Simulation summary

Crystal  Symmetry  Theory  Magnetization M [μ_B/atom]
Tl2BiInSe4  R-3m  r2SCAN meta-GGA  0.00
Be2SeS  P-4m2  r2SCAN+rVV10  0.00